Simulation summary

compound; symmetry; method; result
Sc8P3Te4S; R-3m; r2SCAN meta-GGA; "average QTAIM charge of Sc 1.61 e; average QTAIM charge of P -2.02 e; average QTAIM charge of Te -1.30 e; average QTAIM charge of S -1.64 e"
manganese(III) oxychloride (MnOCl); No. 11; r²SCAN+U+rVV10; "E_hull 61 meV per atom; mass per unit volume 3.55 g/cm³"
CsBeAsO4; No. 33; HSE06 hybrid DFT; computed energy gap 6.2 eV
BaPtPuS3; Cmcm; r2SCAN meta-GGA; "band center ε_5f − E_VBM of occupied Pu states -1.61 eV; occupation n_3p per S atom 4.7; band center ε_3p − E_VBM of occupied S states -3.61 eV"